Simulation summary

perovskite BaZrO3 with 1 La for Ba and 1 N for O in 8 formula units, lowest arrangement found, stress-free, space group P1, pseudocubic axes a ≤ b ≤ c
functional: LDA
remark: not checked against measurements; functionals disagree on whether it's polar; includes local shifts around the defects
average polar displacement of Zr along a: 0.013 Å
polar displacement parallel to b averaged over zirconium sites: 0.021 Å
average polar shift of Zr in the c direction: 0.001 Å